First-principles data

AsCaO6V (space group Cm, #8), -0.5% biaxial strain in the (001) plane by DFT-LDA (remark: doubtful) => effective mass of electrons 4.27 m_0
BiHf2KO6 (space group P4/mmm, #123) by DFT (PBE) => effective mass of electrons 0.46 m_0